compound & symmetry & theory & result \\
\hline
RhAgS2 & R-3m & SOGGA & elastic constant C13 87.37 GPa; elastic constant C33 273.1 GPa; elastic constant C44 9.24 GPa; Poisson's ratio (Hill average) 0.394 \\
Ti2GeO6 & P-31m & GGA-PBEsol & elastic constant C13 153.8 GPa; elastic constant C33 338.4 GPa; elastic constant C44 148.3 GPa; Poisson's ratio (Hill average) 0.261; longitudinal speed of sound in a polycrystal 9.079 km/s; transverse speed of sound in a polycrystal 5.160 km/s \\
Mg2Ba2O2SeTe & P3m1 & GGA-PBEsol & elastic constant C13 31.79 GPa; elastic constant C33 67.35 GPa; elastic constant C44 26.11 GPa; Poisson's ratio (Hill average) 0.299; longitudinal speed of sound in a polycrystal 4.093 km/s; transverse speed of sound in a polycrystal 2.192 km/s \\
AsSeI & P3m1 & rev-vdW-DF2 & elastic constant C13 11.54 GPa; elastic constant C33 30.52 GPa; elastic constant C44 10.18 GPa; Poisson's ratio (Hill average) 0.258 \\
CuAg & P4/mmm & HSE & elastic constant C13 86.47 GPa; elastic constant C33 120.8 GPa; elastic constant C44 50.90 GPa; Poisson's ratio (Hill average) 0.343; longitudinal speed of sound in a polycrystal 3.986 km/s; transverse speed of sound in a polycrystal 1.948 km/s \\
FrLuS2 & P63/mmc & GGA-PBEsol & elastic constant C13 26.35 GPa; elastic constant C33 100.9 GPa; elastic constant C44 26.59 GPa; Poisson's ratio (Hill average) 0.248; longitudinal speed of sound in a polycrystal 3.504 km/s; transverse speed of sound in a polycrystal 2.028 km/s \\
Bi2Ba5OSe & P4/mmm & GGA-PBEsol & elastic constant C13 19.56 GPa; elastic constant C33 66.79 GPa; elastic constant C44 16.39 GPa; Poisson's ratio (Hill average) 0.260; longitudinal speed of sound in a polycrystal 3.232 km/s; transverse speed of sound in a polycrystal 1.841 km/s \\
Ga2CuNi & I-4m2 & HSE & elastic constant C13 96.51 GPa; elastic constant C33 197.0 GPa; elastic constant C44 48.51 GPa; Poisson's ratio (Hill average) 0.362; longitudinal speed of sound in a polycrystal 4.693 km/s; transverse speed of sound in a polycrystal 2.183 km/s \\
HfScP2 & P4/mmm & BEEF-vdW & elastic constant C13 38.48 GPa; elastic constant C33 293.2 GPa; elastic constant C44 56.93 GPa; Drude plasma energy (mean over directions) 5.407 eV; Drude plasma energy (in the basal plane) 5.361 eV; Drude plasma energy (along c) 5.496 eV \\
Cu2RhAu & P4/mmm & GGA-PBEsol & elastic constant C13 192.7 GPa; elastic constant C33 193.3 GPa; elastic constant C44 114.3 GPa; Drude plasma energy (along c) 5.157 eV; resistivity times mean free path, ρλ (mean over directions) 9.685 10⁻¹⁶ Ω m²; resistivity times mean free path, ρλ (in the basal plane) 9.895 10⁻¹⁶ Ω m² \\
GaHgCl & P3m1 & rev-vdW-DF2 & elastic constant C13 12.99 GPa; elastic constant C33 14.19 GPa; elastic constant C44 9.16 GPa; Poisson's ratio (Hill average) 0.371; longitudinal speed of sound in a polycrystal 1.847 km/s; transverse speed of sound in a polycrystal 0.835 km/s \\
MgIrZn2 & I-4m2 & GGA-PBEsol & elastic constant C13 103.6 GPa; elastic constant C33 195.8 GPa; elastic constant C44 70.03 GPa; Drude plasma energy (mean over directions) 5.371 eV; Drude plasma energy (in the basal plane) 5.313 eV; Drude plasma energy (along c) 5.485 eV \\
Hg2SiTe4 & I-42m & GGA-PBEsol & elastic constant C13 22.09 GPa; elastic constant C33 33.11 GPa; elastic constant C44 19.66 GPa; Poisson's ratio (Hill average) 0.289; longitudinal speed of sound in a polycrystal 2.516 km/s; transverse speed of sound in a polycrystal 1.371 km/s \\
LiMn3S4F2 & P-3m1 & rVV10 & elastic constant C13 22.89 GPa; elastic constant C33 47.26 GPa; elastic constant C44 11.88 GPa; largest spin moment on one atom 4.010 μB; Poisson's ratio (Hill average) 0.329 \\
GaInB2N4 & I-42m & GGA-PBEsol & elastic constant C13 167.7 GPa; elastic constant C33 448.8 GPa; elastic constant C44 156.6 GPa; Poisson's ratio (Hill average) 0.256; Vickers hardness (empirical estimate) 21.08 GPa; longitudinal speed of sound in a polycrystal 8.444 km/s \\
IrKTe2 & P-3m1 & optB88-vdW & elastic constant C13 30.04 GPa; elastic constant C33 64.70 GPa; elastic constant C44 27.42 GPa; Poisson's ratio (Hill average) 0.262; longitudinal speed of sound in a polycrystal 3.551 km/s; transverse speed of sound in a polycrystal 2.016 km/s \\